First-principles data

bulk ScF<sub>3</sub> crystal (space group Pm-3m), etch reaction ScF3(s) + 2 CH4(g) → ScF(CH3)2(g) + 2 HF(g) by RPBE//r2SCAN+rVV10 (remark: only r2SCAN+rVV10 has a lab check's verdict) → overall ΔE per removed atom 7.70 eV
dissociation of adsorbed NHNH into 2 adsorbed NH on Ir(211) by harmonic transition-state theory on RPBE//rev-vdW-DF2 → log10 of the forward rate constant in s⁻¹ at 200 °C -1.9, log10 of the forward rate constant in s⁻¹ at 300 °C 0.6, log10 of the forward rate constant in s⁻¹ at 400 °C 2.4, 300 °C reverse rate constant per site at unit coverages, log10(k/s⁻¹) -9.8, log10 of the reactive sticking coefficient at 300 °C 0.0
CpH* on Mo(321) by detailed balance with unit sticking on r2SCAN+rVV10//rev-vdW-DF2 (remark: the same calculation in rev-vdW-DF2 missed its lab check on binding energies) → log10(k<sub>des</sub>/s⁻¹) at 200 °C -13.6, log10(k<sub>des</sub>/s⁻¹) at 300 °C -8.1, log10(k<sub>des</sub>/s⁻¹) at 400 °C -4.3
bare W(110) surface, surface W atom (bonded to H and 10 W, and to C and Si of the adsorbate; 0.1 Å above the adsorbate-free surface's top heavy atom) beside reacted SiMe2(NMe2)2 (split into C5H15N2Si (on W) and CH3 (on W)), coverage 0.88 per nm² by r2SCAN on r2SCAN+rVV10 geometries (remark: other products may be lower) → W Bader charge (ground state) 0.11 e, Bader atomic charge q(W) in the core-hole final state, hole charge counted -0.49 e
ZrBr3 adsorbed on Si-terminated ZrSi2(021) (axes c < a < b) by r2SCAN+rVV10//rev-vdW-DF2 (remark: the same calculation in rev-vdW-DF2 missed its lab check on binding energies) → Gibbs free energy change on adsorption (harmonic) at 200 °C and 10 Pa -2.14 eV, Gibbs free energy change on adsorption (harmonic) at 300 °C and 10 Pa -1.85 eV, Gibbs free energy change on adsorption (harmonic) at 400 °C and 10 Pa -1.57 eV
a-InGaO (In:Ga = 1:1), O atom (neighbours Ga at 1.88 Å (which has 5 O), In at 2.15 Å (5 O), In at 2.16 Å (5 O), In at 2.33 Å (7 O)), defect-free, quenched sample 1 by LAK ΔSCF on r2SCAN geometries (remark: not checked against measurements; a learned potential made the glass) → XPS chemical shift ΔE<sub>b</sub> of the O 1s level relative to its mean in the defect-free film -0.13 eV
tetragonal (P42/nmc) Hf0.5Zr0.5O2, clamped to the polar phase's (111) plane at -2% biaxial strain, in its own lowest orientation, one quasi-random Hf16Zr16O64 cell by r2SCAN (remark: the same calculation in r2SCAN+rVV10 missed its lab check; the tetragonal cell is distorted, and is tetragonal only on average) → tr(ε^S)/3 (static, relative) 23.5, static relative permittivity perpendicular to the film plane, strain held fixed, 4-fold axis inclined about 55° to the normal 19.0, ε<sub>min</sub>^S (static, smallest principal value) 16.3, ε<sub>2</sub>^S (static, ε<sub>1</sub>^S ≤ ε<sub>2</sub>^S ≤ ε<sub>3</sub>^S, principal values) 22.2, largest principal static relative permittivity ε^S 31.9
Si(110) surface with each topmost Si atom capped by one hydrogen atom, reaction SiH3Me → SiH2Me* + H* (opening one of the surface's Si-Si bonds; SiH3Me = methylsilane), 1.25 nm² cell, gas at 10 Pa by transition-state theory on rev-vdW-DF2//r2SCAN+rVV10 (remark: this method missed its lab check on sticking probabilities; with estimated vibrations) → log10 of the surface reaction rate constant relative to the adsorbed state, k in s⁻¹, T = 250 °C -11.9
anatase TiO<sub>2</sub> supercell of 16 formula units with 2 Ti replaced by Sc and 1 O vacancy, lowest arrangement found, stress-free, space group Pm by PBEsol (remark: not checked against measurements) → lowest Γ-point optical phonon frequency (47-atom cell, no LO-TO splitting) 59 1/cm, frequency of the highest zone-center optical mode (47 atoms per cell, no LO/TO splitting) 887 1/cm
gaseous Ge(OSiMe3)4 by PBE0-D3(BJ) → dipole moment 0.01 D, highest occupied molecular orbital eigenvalue, ε<sub>HOMO</sub> -7.95 eV, calculated frontier orbital energy gap 7.53 eV, E<sub>ZPVE</sub> 1215.0 kJ/mol, standard molar entropy at 298 K 922 J/(mol K), harmonic frequency of the mode with the highest IR intensity 949 1/cm
gaseous ZrCl2(NMe2)⁺, singlet, cation of: dichloro(dimethylamido)zirconium by ωB97X-D3(BJ) → net Hirshfeld charge on the Zr atom 1.02 e, Hirshfeld charge on each Cl atom -0.09 e, NMe₂ fragment Hirshfeld charge 0.15 e
α-silicon nitride, Ta dopant on a Si site, on the 6c site with 4 N neighbours at a mean 1.74 Å by G0W0@r2SCAN + r2SCAN relaxation energies (remark: spin-orbit coupling matters here, and is left out; less sure for a partly filled d or f shell; a charge may not be stable; an unsure finite-size correction; the carriers may be the host's own; the host's gap may be too narrow; not converged with the cell's size; not checked against measurements) → (3−/4−) transition level above the valence band 6.30 eV
monoclinic zirconia, vacancy on the Zr sublattice, net spin 1 μB at charge -3 and 0 μB at charge -4 by DD-r2SCAN (remark: one charge is never the lowest (negative U); the host also self-traps holes; such values missed their lab check) → vertical emission energy for radiative hole capture at charge state -4 0.78 eV, optical ionization energy (vertical) for hole detrapping from charge -3 3.92 eV
Ag at the Σ9 (221)[1-10] symmetric tilt grain boundary in fcc Cu, one solute atom per 0.77 nm² by RPBE (remark: the same calculation in r2SCAN missed its lab check) → minimum segregation energy over all sites, relative to a substitutional site in bulk Cu (negative if bound) -0.19 eV
stack of SiO2 on relaxed Si0.75Ge0.25(001), interface 1 by r2SCAN (remark: one small model of the interface; the alloy is an ordered stand-in; the same calculation in HSE06 missed its lab check) → valence band discontinuity, E<sub>v</sub>(Si<sub>0.75</sub>Ge<sub>0.25</sub>) − E<sub>v</sub>(amorphous SiO<sub>2</sub>) 3.56 eV, CBO, CBM of a-SiO<sub>2</sub> minus CBM of Si<sub>0.75</sub>Ge<sub>0.25</sub> 2.13 eV
Ru(10-15) surface reaction cyclo[C(CHC)CCCHCH](ad) → cyclo[CCCCHCH](ad) + CHC(ad) by harmonic transition-state theory on r2SCAN+rVV10//rev-vdW-DF2 (remark: the same calculation in rev-vdW-DF2 missed its lab check on barriers) → log10 of the forward rate constant in s⁻¹ at 200 °C 1.1, log10 of the forward rate constant in s⁻¹ at 300 °C 3.2, log10 of the forward rate constant in s⁻¹ at 400 °C 4.7, 300 °C reverse rate constant per site at unit coverages, log10(k/s⁻¹) 2.1
the gas-phase reaction Mo(CO)5 + Si(OH)(CH3)(OSiH3)2 → MoH(OSi(CH3)(OSiH3)2)(CO)5, second reactant: a molecular model of a silanol beside a methyl; surface modeled: a low-k organosilicate by PW6B95-D3(BJ)//ωB97X-D3(BJ) (remark: not checked against measurements) → Δ‡H at 298 K (singlet PES, referenced to separated reactants) 69.3 kJ/mol
an isolated pair of neutral Li and Re atoms, lowest electronic state found, relative to the separate atoms by scalar-relativistic Hartree-Fock (remark: not checked against measurements; lacks spin-orbit coupling, which matters here) → pair interaction energy at an interatomic distance of 1.3 Å 11.24 eV, pair interaction energy at an interatomic distance of 1.4 Å 8.619 eV, pair interaction energy at an interatomic distance of 1.5 Å 6.519 eV, pair interaction energy at an interatomic distance of 1.6 Å 5.017 eV, pair interaction energy at an interatomic distance of 1.8 Å 3.036 eV, pair interaction energy at an interatomic distance of 2 Å 1.851 eV
gaseous ReBr3⁻, anion of: rhenium tribromide by ωB97M-V//ωB97X-D3(BJ) → ground-state multiplicity 6
monoclinic hafnium oxide, P dopant on a Hf site, charge 0, spin 1/2, about C1 symmetry, nucleus: O with 1 P at 1.57 Å and 2 Hf at 2.21 to 2.29 Å, 1.57 Å from the atom with the most spin by r2SCAN on HSE06 geometries (remark: this charge is never the stable one; in a test radical the isotropic part was over 25% off the all-electron value) → isotropic ¹⁷O hyperfine constant A<sub>iso</sub> -50.6 MHz, A<sub>dip</sub>(¹⁷O) (A∥ = A<sub>iso</sub> + 2A_dip) -15.0 MHz
gas-phase reaction SeBr2 + H2O → SeBr(OH) + HBr by ωB97M-V//PBE0-D3(BJ) in PySCF (remark: not checked against measurements; the barrier from the reactants' complex may be much higher) → ΔH‡ (298 K), one step, relative to separated reactants 96.2 kJ/mol
bare Si<sub>0.75</sub>Ge<sub>0.25</sub>(001)-2×1 surface, epitaxially strained to silicon (−1.0%), reaction As (adatom) + Si (top layer) → As (top layer) + Si (adatom) (an adatom's exchange into the top layer), 2.36 nm² cell by RPBE//r2SCAN+rVV10 (remark: not checked against measurements; a bare dimer is flat rather than buckled in some state; one random arrangement of the alloy) → energy change of the reaction 0.06 eV, reaction energy for forming the product at the most favorable site found -0.29 eV
2H-MoSe2 (space group P63/mmc), Re on Mo's site, with the pure elements as reservoirs by rev-vdW-DF2 with HSE06 band edges (remark: not checked against measurements) → formation energy ΔE<sub>f</sub> with the Fermi level at the center of the bandgap 1.43 eV, ground-state defect charge for E<sub>F</sub> − E<sub>V</sub> = E<sub>g</sub>/2 1 e
added Cu atom in a-SrTiO<sub>3</sub>, charge +2, mean over cells by r2SCAN (remark: a learned potential made the glass) → Bader charge of Cu at the highest-energy point of the migration path 0.96 e, transition-state total magnetic moment for migration 1 Bohr magnetons, minimum Cu–neighbour separation at the saddle point of the migration path 1.77 Å, distortion energy of the amorphous matrix at the saddle point for migration 3.29 eV